{"formula": "LiAuSi", "sg": "F-43m", "xc": "r2SCAN", "bulk elastic modulus [GPa]": 84}
{"formula": "Ca5Sc2O8", "sg": "C2/m", "xc": "r2SCAN", "bulk elastic modulus [GPa]": 115}